First-principles data

## α-cristobalite SiO₂(101) slab terminated by 2.4 Me3SiO and 2.4 OH groups per nm² of surface, Si atom (in C3H9Si; bonded to 3 C, and to O of the surface) of the adsorbed product of the step O-H* + SiMe3(NMe2) → O-SiMe3* + HNMe2, at a coverage of 0.61/nm²
PBEsol ΔSCF on r2SCAN+rVV10 geometries results
remark: not checked against measurements; one of several forms of this termination; the product may have lower forms
Si 2p3/2 XPS chemical shift vs. Si bonded to N and 3 C in gas-phase DMATMS: -0.27 eV

## clean (0001)-oriented α-Al₂O₃ surface, Si atom (in C2H7OSi; bonded to O and 2 C, and to O of the surface) of reacted SiMe3(OH) (split into C2H7OSi (on Al and O) and CH3 (on Al)), at a coverage of 0.73/nm²
HSE06 ΔSCF on r2SCAN+rVV10 geometries results
remark: not checked against measurements; other products may be lower
core-level Si 2p3/2 binding-energy shift (relative to Si bonded to O and 3 C in gaseous SiMe3(OH)): 0.90 eV

## adsorbate-free Mo(110), Si atom (in C3H7Si; bonded to C, and to 4 Mo of the surface) of reacted Si(nPr)Cl3 (split into C3H7Si (on Mo) and 3 × Cl (on Mo)), at a coverage of 0.89/nm²
RPBE ΔSCF on r2SCAN+rVV10 geometries results
remark: not checked against measurements; other products may be lower
core-level Si 2p3/2 binding-energy shift (relative to Si bonded to C and 3 Cl in gaseous Si(nPr)Cl3, after adding the adsorbate-free surface's work function): -5.59 eV

## bare RuAl(110), Si atom (in C5H16NSi2; bonded to N and 2 C, and to Ru of the surface) of reacted SiMe3(NHSiMe3) (split into C5H16NSi2 (on Ru) and CH3 (on Ru)), coverage 1.00 per nm²
RPBE ΔSCF on r2SCAN+rVV10 geometries results
remark: not checked against measurements; other products may be lower
core-level Si 2p3/2 binding-energy shift (relative to Si bonded to N and 3 C in gaseous SiMe3(NHSiMe3), after adding the adsorbate-free surface's work function): -1.24 eV

## adsorbate-free Rh(111), Si atom (bonded to 4 C) of intact adsorbed SiMe4, at a coverage of 1.01/nm²
RPBE ΔSCF on r2SCAN+rVV10 geometries results
remark: not checked against measurements; the hole is probably overscreened in this small cell
core-level Si 2p3/2 binding-energy shift (relative to Si bonded to 4 C in gaseous SiMe4, after adding the adsorbate-free surface's work function): -0.77 eV

## bare TiN (100) substrate, Si atom (bonded to O and 3 C) of intact adsorbed SiMe3(OMe), at a coverage of 0.86/nm²
RPBE ΔSCF on r2SCAN+rVV10 geometries results
remark: not checked against measurements; the hole is probably overscreened in this small cell
core-level Si 2p3/2 binding-energy shift (relative to Si bonded to O and 3 C in gaseous SiMe3(OMe), after adding the adsorbate-free surface's work function): -0.90 eV

## hydroxylated (1̄11) surface of monoclinic HfO₂ with 2.3 terminal and 2.3 bridging OH groups per nm², Si atom (bonded to 3 H, and to O of the surface) of intact adsorbed SiH4, at a coverage of 0.76/nm²
PBEsol ΔSCF on r2SCAN+rVV10 geometries results
remark: not checked against measurements
Si 2p3/2 chemical shift referenced to the silicon atom bonded to 4 H in the free SiH₄ molecule: -1.23 eV

## adsorbate-free Ir(111), Si atom (in ClSi; bonded to Cl, and to 3 Ir of the surface) of reacted SiH3Cl (split into ClSi (on Ir) and 3 × H (on Ir)), at a coverage of 0.98/nm²
r2SCAN ΔSCF on r2SCAN+rVV10 geometries results
remark: not checked against measurements; other products may be lower
chemical shift of the silicon 2p3/2 binding energy relative to silicon bound to 3 H and Cl in SiH₃Cl vapour, after adding the work function that the surface has before adsorption: -2.12 eV
initial-state part of the Si 2p3/2 shift (relative to Si bonded to 3 H and Cl in gaseous SiH3Cl, after adding the adsorbate-free surface's work function): 1.53 eV
final-state (screening) part of the Si 2p3/2 shift (relative to Si bonded to 3 H and Cl in gaseous SiH3Cl, after adding the adsorbate-free surface's work function): -3.65 eV

## bare C54-phase TiSi₂(001), Si atom (in C3H9Si; bonded to 3 C, and to Si of the surface) of reacted SiMe3Cl (split into C3H9Si (on Si and Ti) and Cl (on Ti)), at a coverage of 0.64/nm²
PBEsol ΔSCF on r2SCAN+rVV10 geometries results
remark: not checked against measurements; the thin slab distorts; the surface is metastable, as it has a lower form; other products may be lower
Si 2p3/2 core-electron binding energy shift (ΔCEBE) from Si attached to 3 C and one Cl in an isolated Si(CH3)3Cl molecule after adding the work function of the surface without adsorbate: -2.94 eV

## bare Si(100) slab with p(2×2) dimer buckling, Si atom (in C3H9Si; bonded to 3 C, and to Si of the surface) of reacted SiMe3F (split into C3H9Si (on Si) and F (on Si)), at a coverage of 0.85/nm²
r2SCAN ΔSCF on r2SCAN+rVV10 geometries results
remark: not checked against measurements; other products may be lower
core-level Si 2p3/2 binding-energy shift (relative to Si bonded to F and 3 C in gaseous SiMe3F): -2.23 eV
initial-state part of the Si 2p3/2 shift (relative to Si bonded to F and 3 C in gaseous SiMe3F): 0.16 eV
final-state (screening) part of the Si 2p3/2 shift (relative to Si bonded to F and 3 C in gaseous SiMe3F): -2.39 eV

## bare NiSi(010), in the setting Pnma, whose b is the shortest axis, Si atom (bonded to 3 N, and to Ni of the surface) of intact adsorbed SiH(NMe2)3, coverage 0.89 per nm²
RPBE ΔSCF on r2SCAN+rVV10 geometries results
remark: not checked against measurements; the thin slab distorts; the surface is metastable, as it has a lower form; at best metastable, as a reacted form is lower
core-level Si 2p3/2 binding-energy shift (relative to Si bonded to H and 3 N in gaseous SiH(NMe2)3, after adding the adsorbate-free surface's work function): -0.08 eV

## pristine β-Si₃N₄(0001), Si atom (in C3H8Si; bonded to 3 C, and to N of the surface) of reacted SiMe3Cl (split into C3H8Si (on N and Si), H (on N) and Cl (on Si)), at a coverage of 0.67/nm²
HSE06 ΔSCF on r2SCAN+rVV10 geometries results
remark: not checked against measurements; the surface is metastable, as it has a lower form; other products may be lower
Si 2p3/2 core-level shift with respect to Si bound to 3 C and Cl in gaseous trimethylchlorosilane: -0.82 eV

## (2×2)-O/Ru(0001) (0.25 ML, hcp hollow), Si atom (in C6H18N3Si; bonded to 3 N, and to O of the surface) of reacted SiH(NMe2)3 (split into C6H18N3Si (on O) and H (on Ru)), at a coverage of 0.99/nm²
RPBE ΔSCF on r2SCAN+rVV10 geometries results
remark: not checked against measurements; other products may be lower
core-level Si 2p3/2 binding-energy shift (relative to Si bonded to H and 3 N in gaseous SiH(NMe2)3, after adding the adsorbate-free surface's work function): 0.63 eV

## clean amorphous InGaZnO₄ surface, Si atom (bonded to 3 Cl, and to O of the surface) of intact adsorbed SiHCl3, at a coverage of 0.86/nm²
r2SCAN ΔSCF on r2SCAN+rVV10 geometries results
remark: not checked against measurements; one small patch, and a learned potential made the glass; partly dissociated, with a bond stretched by over 18%; at best metastable, as a reacted form is lower
Si 2p3/2 BE relative to that of Si coordinated to H and 3 Cl in SiHCl₃ vapor: -0.28 eV
initial-state part of the Si 2p3/2 shift (relative to Si bonded to H and 3 Cl in gaseous SiHCl3): 1.19 eV
final-state (screening) part of the Si 2p3/2 shift (relative to Si bonded to H and 3 Cl in gaseous SiHCl3): -1.47 eV

## adsorbate-free Cu(111), Si atom (in ClH2Si; bonded to 2 H and Cl, and to 3 Cu of the surface) of the adsorbed product of the step SiH2Cl2 → SiH2Cl* + Cl*, at a coverage of 1.14/nm²
r2SCAN ΔSCF on r2SCAN+rVV10 geometries results
remark: not checked against measurements; the product may have lower forms
binding-energy shift ΔE_B of the Si 2p3/2 level from that of Si bound to 2 H and 2 Cl in gaseous SiH₂Cl₂ after addition of the adsorbate-free surface's work function φ: -3.74 eV
Si 2p3/2 core-level shift excluding final-state screening (vs. Si coordinated to 2 H and 2 Cl in SiH₂Cl₂ gas, adsorbate-free substrate work function added): -0.40 eV
final-state (screening) part of the Si 2p3/2 shift (relative to Si bonded to 2 H and 2 Cl in gaseous SiH2Cl2, after adding the adsorbate-free surface's work function): -3.34 eV